First-principles data

Crystal; Symmetry; Method; Remark; Result; experiment
monoclinic Ag7MnO2; #12; r²SCAN; -; net magnetization 0.00 μB/atom; -
tetragonal Fe2O5Sr2; #121; r2SCAN+U; -; formation enthalpy -2.33 eV per atom; Fe2O5Sr2 (Ima2): formation enthalpy -509.6 kcal/mol (298 K)
hexagonal CuKSe; #194; r2SCAN+rVV10; -; "shear elastic modulus 27 GPa; Young's modulus E 67 GPa"; -
rhombohedral AlB2LaO6; #148; HSE06; -; calculated band gap 7.13 eV; -
orthorhombic rubidium orthovanadate; #31; r²SCAN; -; "calculated density 3.62 g/cm3; energy relative to the most stable decomposition products 56 meV per atom; atomization energy per atom 4.58 eV per atom"; -
cubic Ca2RbTl; #225; r²SCAN; -; formation enthalpy -0.10 eV per atom; -
KVMoF6; P4mm; r2SCAN+U+rVV10; -; calculated band gap 0.79 eV; -
tetragonal Co4P3Y; #123; GGA-PBE; -; formation enthalpy -0.85 eV per atom; -
Sc2VTe4; Cm; r2SCAN+rVV10; -; calculated band gap 0.57 eV; -
trigonal Cl6MnNi2; #162; r2SCAN+U; the magnetic order is undecided; net magnetization 0.00 μB/atom; -
hexagonal Al3GaP4; #186; r2SCANh; -; net magnetization 0.00 μB/atom; -
orthorhombic Cu3O5Sr2; #65; r2SCAN+rVV10; -; "calculated density 5.46 g/cm3; energy relative to the most stable decomposition products 32 meV per atom; atomization energy per atom 4.77 eV per atom"; -
tetragonal La2PbS4; #122; r²SCAN; -; formation enthalpy -1.97 eV per atom; -
rhombohedral LaNSZn; #160; HSE06; -; calculated band gap 3.00 eV; -
stannite CZGeS; -; HSE06; -; calculated band gap 1.68 eV; band gap 2.25 eV (stannite, 300 K, direct)
Ba2MgF6; I4/mmm; r2SCAN0; -; calculated band gap 10.23 eV; -
monoclinic Hf2O11Sr2Ta2; #14; HSE06; -; formation enthalpy -3.30 eV per atom; -
hexagonal C2HfLiSc2; #194; r²SCAN; -; "calculated density 4.76 g/cm3; energy relative to the most stable decomposition products 34 meV per atom; atomization energy per atom 5.82 eV per atom; electronic DOS g(E_F) 0.39 per eV per atom"; -
rhombohedral CaPd2Si; #166; r²SCAN; -; formation enthalpy -0.73 eV per atom; -
Dy4Se7; P-4m2; r²SCAN; -; atomic volume 24.0 Å³ per atom; -
rhombohedral Be3F3O3Sc; #146; HSE06; -; net magnetization 0.00 μB/atom; -
triclinic Cl6FeNb; #2; r2SCAN+U+rVV10; the magnetic order is undecided; "highest magnetic moment on any atom 3.57 μB; μ_0M 0.19 T; energy gain of the FM state over the most stable alternative spin configuration 1 meV per magnetic atom"; -
rhombohedral Cr2MnNiO6; #146; r2SCAN+U; -; bulk elastic modulus 224 GPa; -
tetragonal Fe2MnTe2Zr; #115; GGA-PBE; -; "calculated density 7.92 g/cm3; energy relative to the most stable decomposition products 247 meV per atom; atomization energy per atom 4.33 eV per atom; electronic DOS g(E_F) 0.39 per eV per atom"; -
cubic Al3BaSi3; #223; r²SCAN; -; net magnetization 0.00 μB/atom; -
monoclinic cesium tetrathiotungstate; #6; HSE06; -; calculated smallest direct gap 3.09 eV; -
beta′-Mg7Y; -; GGA-PBE; -; bulk elastic modulus 38 GPa; -
ThAl3; P63/mmc; r²SCAN; -; bulk elastic modulus 90 GPa; -
δ-ammonium bromide; -; r2SCAN+rVV10; -; calculated band gap 4.80 eV; -
trigonal Al2NdSi2; #164; GGA-PBE; 4f moments left out; net magnetization 0.00 μB/atom; -
KBeP; P63/mmc; r2SCAN+rVV10; -; formation enthalpy -0.57 eV per atom; -
cubic Cs3Se4V; #217; r²SCAN; -; "calculated density 3.98 g/cm3; atomization energy per atom 3.36 eV per atom"; -